First-principles data

gaseous SbMe(NHtBu), name: (tert-butylamido)(methyl)antimony by ωB97M-V//ωB97X-D3(BJ) (remark: not checked against measurements) → adiabatic ionisation energy 6.38 eV
the reaction Ni(CH2CHCH2)2* → Ni(CH2CHCH2)* + CH2CHCH2* on Ni-terminated δ-Ni2Si(100) (axes b < a < c) precovered with 22.9 Ni per nm², 1.05 nm² cell by harmonic transition-state theory on RPBE//rev-vdW-DF2 (remark: no saddle, as the path falls straight to the products; may be too fast, as any rise to the separated fragments isn't counted) → log10 of the fraction of gas-phase collisions with the surface that lead to reaction at 300 °C 0.0